Simulation summary

When the cation-first Ga3InPAs3/GaAs interface with GaAs under +0% strain is calculated with PBEsol, the abs(ε_barrier) is 0.911 %.

When Cl2S2Zr [P-1, no. 2] is calculated with HSE06+D3, the V/N is 22.7 Å³ per atom.

When magnesium-doped CuAlO2 containing 50 mol% CuGaO2, with a dopant concentration of 10^19.9 cm⁻³, after growth in 10^−2 bar of hydrogen at 700 °C, copper share 1 and anion share 0.6 followed by annealing at 600 °C is calculated with HSE06 with PBEsol spin-orbit and vibrational shifts (remark: hydrogen from H2 or its compound with the anion, whichever gives it the lower chemical potential), the acceptor ionisation energy is 0.497 eV.

When B2Co2Pr [I4/mmm, no. 139] is calculated with r2SCAN, the V/N is 12.8 Å³ per atom.